Simulation summary

SbP$_{3}$O$_{9}$ (#20) by r²SCAN shifted to the HSE06 gap → photon energy at which the direct absorption coefficient reaches 1 μm⁻¹ 6.19 eV, calculated offset of the absorption onset above the band gap 0.17 eV, photon energy at which the direct absorption coefficient reaches 10 μm⁻¹ 6.22 eV, α at 589 nm (direct transitions only) 0.00 per μm, ideal PCE at 0.5 μm absorber thickness (direct transitions only) 0.0 %
YCu$_{3}$(OH)$_{6}$Cl$_{3}$ (#164) by r²SCAN shifted to the HSE06 gap → photon energy at which the direct absorption coefficient reaches 1 μm⁻¹ 4.03 eV, calculated offset of the absorption onset above the band gap 0.06 eV, photon energy at which the direct absorption coefficient reaches 10 μm⁻¹ 4.44 eV, α at 589 nm (direct transitions only) 0.00 per μm, ideal PCE at 0.5 μm absorber thickness (direct transitions only) 0.0 %
LaNdCu₂O₂S₂ (P4mm, no. 99) by r²SCAN shifted to the HSE06 gap (remark: 4f levels left out) → photon energy at which the direct absorption coefficient reaches 1 μm⁻¹ 2.92 eV, calculated offset of the absorption onset above the band gap 0.05 eV, photon energy at which the direct absorption coefficient reaches 10 μm⁻¹ 3.61 eV, α at 589 nm (direct transitions only) 0.00 per μm, ideal PCE at 0.5 μm absorber thickness (direct transitions only) 5.5 %
CsLiB$_{2}$Cl$_{8}$ (#148) by r²SCAN+rVV10 shifted to the HSE06 gap → photon energy at which the direct absorption coefficient reaches 1 μm⁻¹ 7.74 eV, calculated offset of the absorption onset above the band gap 0.04 eV, photon energy at which the direct absorption coefficient reaches 10 μm⁻¹ 8.00 eV, α at 589 nm (direct transitions only) 0.00 per μm, ideal PCE at 0.5 μm absorber thickness (direct transitions only) 0.0 %
(H$_{3}$O)ReO$_{4}$ (#2) by r²SCAN+rVV10 shifted to the HSE06 gap → photon energy at which the direct absorption coefficient reaches 1 μm⁻¹ 5.63 eV, calculated offset of the absorption onset above the band gap 0.04 eV, photon energy at which the direct absorption coefficient reaches 10 μm⁻¹ 5.75 eV, α at 589 nm (direct transitions only) 0.00 per μm, ideal PCE at 0.5 μm absorber thickness (direct transitions only) 0.0 %
CsSrHF$_{2}$ (#123) by r²SCAN shifted to the HSE06 gap → photon energy at which the direct absorption coefficient reaches 1 μm⁻¹ 5.25 eV, calculated offset of the absorption onset above the band gap 0.22 eV, photon energy at which the direct absorption coefficient reaches 10 μm⁻¹ 5.57 eV, α at 589 nm (direct transitions only) 0.00 per μm, ideal PCE at 0.5 μm absorber thickness (direct transitions only) 0.0 %
RbBBr$_{3}$ (#58) by r²SCAN+rVV10 shifted to the HSE06 gap → photon energy at which the direct absorption coefficient reaches 1 μm⁻¹ 5.43 eV, calculated offset of the absorption onset above the band gap 0.17 eV, photon energy at which the direct absorption coefficient reaches 10 μm⁻¹ 5.69 eV, α at 589 nm (direct transitions only) 0.00 per μm, ideal PCE at 0.5 μm absorber thickness (direct transitions only) 0.0 %
C10H10Cl2N6O2Zn (P21/m) by r²SCAN+rVV10 shifted to the HSE06 gap → photon energy at which the direct absorption coefficient reaches 1 μm⁻¹ 3.98 eV, calculated offset of the absorption onset above the band gap 0.15 eV, photon energy at which the direct absorption coefficient reaches 10 μm⁻¹ 4.16 eV, α at 589 nm (direct transitions only) 0.00 per μm, ideal PCE at 0.5 μm absorber thickness (direct transitions only) 0.1 %